Simulation summary

r2SCAN+rVV10 run on Sc2Si2N4Se (No. 85) finished: mean atomic volume = 15 Å3/atom
r2SCAN run on AuGaZrO4 (No. 2) finished: mean atomic volume = 15 Å3/atom
r2SCAN+rVV10 run on Nb3SbS6 (No. 187) finished: mean atomic volume = 21 Å3/atom
r2SCAN run on ZrMn2CoIr4Ga2 (No. 123) finished: mean atomic volume = 14 Å3/atom